First-principles data

PBEsol run on Ti3VCr2N2 (space group P-3m1) finished: theoretical band gap = 0.00 eV
PET-OMat-S (machine-learned potential) run on Ta4Co3Ir3Al6 (space group C2) finished: average volume per atom = 14.7 Å^3/atom
PBEsol run on rhombohedral LiFeSe₂ (space group R3̄m) finished: density of states within about 0.2 eV of the Fermi energy = 0.935 states/eV per atom, Fermi-surface average of v_F = 1.162 10⁵ m/s, spin polarization around the Fermi energy = -96.60 %, maximum local spin moment = 0.941 Bohr magnetons, energy per atom referenced to the I41/amd structure = -55.17 meV/atom
vdW-DF-C09 run on tetragonal Ba₂IrCuO₆ (space group I4/m) (remark: doubtful: it includes the strain energy of another functional's geometry) finished: heat of formation = -1.97 eV per atom
PBEsol run on V3Cr3Ge2 (space group Pmm2), +4.5% shear strain between [010] and [001] finished: density of states within about 0.2 eV of the Fermi energy = 0.480 states/eV per atom, strain energy per atom = 9.298 meV/atom, σ_shear = 5.404 GPa
PET-MAD-S 1.6 (machine-learned potential) run on rhombohedral SrLa₂Pd₉ (space group R3̄m) finished: average volume per atom = 19.3 Å^3/atom
PBEsol run on tetragonal Ba₂La₂O₅ (space group P4/mmm) (remark: without LO-TO splitting) finished: highest phonon wavenumber at q = 0 (without LO–TO splitting) = 601 1/cm
r²SCAN run on Nb3Ni2 (space group P63/mmc), on the lattice of Nb3Pt2 finished: average nearest-neighbor distance ⟨d_NN⟩ = 2.614 Å, ⟨d⟩ from the Ni site to its 8 NNs = 2.695 Å